wurtzite Al0.67Sc0.33N co-doped with Zn on 4.17% of cation sites and O on 4.17% of anion sites, zero external stress, random alloy modelled by one Al30Sc16Zn2N46O2 SQS, no domain walls / PBEsol (remark: not checked against measurements) / C11: 290 GPa / C12: 152 GPa / C13: 130 GPa / C33: 168 GPa / C44: 96 GPa
polar orthorhombic (Pca21) Hf0.5Zr0.5O2 with Sc on 6.25% of the cation sites and compensating vacancies on 1.56% of the O sites, (111) film at +2% biaxial strain, one quasi-random Hf15Zr15Sc2O63 cell, single domain, axis 1 the long one and 3 along the polarization as counted from fluorite / LDA (remark: not checked against measurements) / C11: 348 GPa / C22: 384 GPa / C33: 384 GPa / C23: 125 GPa / C13: 106 GPa / C12: 134 GPa
wurtzite-type GaN with lithium substituted on 8.33% and hafnium on 16.7% of the cation sites, zero external stress, random alloy modelled by one Ga36Hf8Li4N48 SQS, no domain walls / PBEsol (remark: not checked against measurements) / C11: 270 GPa / C12: 119 GPa / C13: 101 GPa / C33: 242 GPa / C44: 72 GPa
wurtzite AlN with Gd on 16.7% of the cation sites, (0001) film at +1% biaxial strain, one quasi-random Al40Gd8N48 cell, single domain / PBEsol (remark: not checked against measurements) / C11: 283 GPa / C12: 123 GPa / C13: 111 GPa / C33: 259 GPa / C44: 90 GPa
lutetium-doped wurtzite GaN (16.7% of cation sites), film orientation (0001), +1% biaxial strain, single quasi-random Ga40Lu8N48 supercell, mono-domain / LDA (remark: not checked against measurements) / C11: 293 GPa / C12: 128 GPa / C13: 114 GPa / C33: 279 GPa / C44: 83 GPa
wurtzite GaN with Mg on 25% of the cation sites and Sn on 25% of the cation sites, stress-free, one quasi-random Ga24Mg12Sn12N48 cell, single domain / LDA (remark: not checked against measurements; the gap is narrow, which makes responses unsure) / C11: 276 GPa / C12: 117 GPa / C13: 94 GPa / C33: 285 GPa / C44: 72 GPa
polar Pca2₁ ZrO2 containing Tm on 12.5% of cation sites together with compensating O-site vacancies on 3.12% of O sites, mechanically free, single Zr28Tm4O62 SQS, monodomain, long axis as 1, polarization as 3, sign of P taken from the fluorite reference / PBEsol (remark: not checked against measurements) / C11: 320 GPa / C22: 371 GPa / C33: 362 GPa / C23: 131 GPa / C13: 104 GPa / C12: 137 GPa
polar Pca2₁ ZrO2 containing Nd on 6.25% of cation sites together with compensating O-site vacancies on 1.56% of O sites, mechanically free, single Zr30Nd2O63 SQS, monodomain, long axis as 1, polarization as 3, sign of P taken from the fluorite reference / LDA (remark: not checked against measurements) / C11: 373 GPa / C22: 369 GPa / C33: 355 GPa / C23: 127 GPa / C13: 126 GPa / C12: 156 GPa
wurtzite-type AlN with zinc substituted on 8.33% and zirconium on 8.33% of the cation sites, film orientation (0001), 0% biaxial strain, single quasi-random Al40Zn4Zr4N48 supercell, mono-domain / r²SCAN+rVV10 (remark: not checked against measurements) / C11: 358 GPa / C12: 144 GPa / C13: 116 GPa / C33: 323 GPa / C44: 105 GPa
lanthanum-doped wurtzite Al0.67Sc0.33N (16.7% of cation sites), film orientation (0001), +2% biaxial strain, single quasi-random Al24Sc16La8N48 supercell, mono-domain / r2SCAN (remark: not checked against measurements) / C11: 201 GPa / C12: 114 GPa / C13: 110 GPa / C33: 180 GPa / C44: 81 GPa
polar orthorhombic (Pca21) ZrO2 with Al on 6.25% of the cation sites, Ga on 6.25% of the cation sites and compensating vacancies on 3.12% of the O sites, stress-free, one quasi-random Zr28Al2Ga2O62 cell, single domain, axis 1 the long one and 3 along the polarization as counted from fluorite / LDA (remark: not checked against measurements; the polar phase is strongly distorted) / C11: 306 GPa / C22: 375 GPa / C33: 371 GPa / C23: 135 GPa / C13: 112 GPa / C12: 131 GPa
gadolinium-doped wurtzite Al0.67Sc0.33N (8.33% of cation sites), zero external stress, random alloy modelled by one Al28Sc16Gd4N48 SQS, no domain walls / HSE06 (remark: not checked against measurements) / C11: 276 GPa / C12: 144 GPa / C13: 129 GPa / C33: 200 GPa / C44: 95 GPa
wurtzite ZnO:Li (8.33% of cation sites) with compensating O vacancies (4.17% of O sites), zero external stress, random alloy modelled by one Zn44Li4O46 SQS, no domain walls / PBEsol (remark: not checked against measurements) / C11: 169 GPa / C12: 102 GPa / C13: 91 GPa / C33: 183 GPa / C44: 31 GPa
wurtzite-type Al0.67Sc0.33N with zinc substituted on 4.17% and titanium on 4.17% of the cation sites, zero external stress, random alloy modelled by one Al28Sc16Ti2Zn2N48 SQS, no domain walls / HSE06 (remark: not checked against measurements) / C11: 304 GPa / C12: 149 GPa / C13: 134 GPa / C33: 193 GPa / C44: 100 GPa
wurtzite ZnO with Sr on 8.33% of the cation sites, stress-free, one quasi-random Zn44Sr4O48 cell, single domain / LDA (remark: not checked against measurements) / C11: 199 GPa / C12: 128 GPa / C13: 117 GPa / C33: 205 GPa / C44: 35 GPa
wurtzite GaN with Mg on 12.5% of the cation sites and Ge on 12.5% of the cation sites, stress-free, one quasi-random Ga36Mg6Ge6N48 cell, single domain / r2SCAN (remark: not checked against measurements) / C11: 334 GPa / C12: 124 GPa / C13: 92 GPa / C33: 356 GPa / C44: 92 GPa
ytterbium-doped wurtzite GaN (25% of cation sites), zero external stress, random alloy modelled by one Ga36Yb12N48 SQS, no domain walls / LDA (remark: not checked against measurements) / C11: 278 GPa / C12: 139 GPa / C13: 123 GPa / C33: 255 GPa / C44: 73 GPa
polar orthorhombic (Pca21) HfO2 with Bi on 6.25% of the cation sites and compensating vacancies on 1.56% of the O sites, stress-free, one quasi-random Hf30Bi2O63 cell, single domain, axis 1 the long one and 3 along the polarization as counted from fluorite / r²SCAN+rVV10 (remark: not checked against measurements) / C11: 371 GPa / C22: 380 GPa / C33: 380 GPa / C23: 127 GPa / C13: 111 GPa / C12: 143 GPa
titanium-doped ZrO2 in the polar Pca2_1 phase, Ti on 12.5% of cation sites, film orientation (001), biaxial strain 0%, alloy model: one Zr28Ti4O64 SQS, domain state: single, tensor axes: 1 = long axis, 3 = P direction from the fluorite reference / r²SCAN+rVV10 (remark: not checked against measurements) / C11: 248 GPa / C22: 351 GPa / C33: 348 GPa / C23: 95 GPa / C13: 44 GPa / C12: 76 GPa
wurtzite AlN with In on 25% of the cation sites, with the dopants filling adjacent basal planes in turn, stress-free, Al36In12N48 cell, single domain / HSE06 (remark: not checked against measurements) / C11: 333 GPa / C12: 122 GPa / C13: 105 GPa / C33: 372 GPa / C44: 86 GPa
wurtzite-type GaN with lithium substituted on 8.33% and silicon on 16.7% of the cation sites, zero external stress, random alloy modelled by one Ga36Si8Li4N48 SQS, no domain walls / r2SCAN (remark: not checked against measurements) / C11: 344 GPa / C12: 120 GPa / C13: 88 GPa / C33: 380 GPa / C44: 97 GPa
polar Pca2₁ Hf0.5Zr0.5O2 containing Ga on 6.25% of cation sites together with compensating O-site vacancies on 1.56% of O sites, film orientation (111), biaxial strain -1%, alloy model: one Hf15Zr15Ga2O63 SQS, domain state: single, tensor axes: 1 = long axis, 3 = P direction from the fluorite reference / PBEsol (remark: not checked against measurements) / C11: 348 GPa / C22: 386 GPa / C33: 387 GPa / C23: 133 GPa / C13: 115 GPa / C12: 143 GPa
wurtzite-type Al0.75Sc0.25N with magnesium substituted on 8.33% and silicon on 8.33% of the cation sites, zero external stress, random alloy modelled by one Al28Sc12Si4Mg4N48 SQS, no domain walls / r2SCAN (remark: not checked against measurements) / C11: 317 GPa / C12: 142 GPa / C13: 122 GPa / C33: 240 GPa / C44: 103 GPa
germanium-doped Hf0.5Zr0.5O2 in the polar Pca2_1 phase, Ge on 9.38% of cation sites, mechanically free, single Zr15Hf14Ge3O64 SQS, monodomain, long axis as 1, polarization as 3, sign of P taken from the fluorite reference / HSE06 (remark: not checked against measurements; the polar phase is strongly distorted) / C11: 204 GPa / C22: 384 GPa / C33: 370 GPa / C23: 131 GPa / C13: 41 GPa / C12: 94 GPa